According to HSE06, an O vacancy near the interfaces of HfO₂ over SiO₂ on Si(001) (2.6 Å into the amorphous SiO2 from interface 1, the upper (001) face of Si against SiO2, total charge 0, reaction: among the atoms of Si-Si + HF, a step that breaks F-H and forms Hf-O, O-Hf, Si-H and Si-F) (remark: one path at one site in one model; not checked against measurements) has a final-state energy relative to the isolated neutral site and gas-phase HF of -3.29 eV.

According to r²SCAN, near-interface regular Si–O bond, a-HfO₂ on a-SiO₂ (1.3 Å into the amorphous SiO2 from interface 1, total charge 0, reaction: Si-O + HF → Si-F + H-O) (remark: one path at one site in one model; an end point may not be fully relaxed; not checked against measurements) has a final-state energy relative to the isolated neutral site and gas-phase HF of 1.10 eV.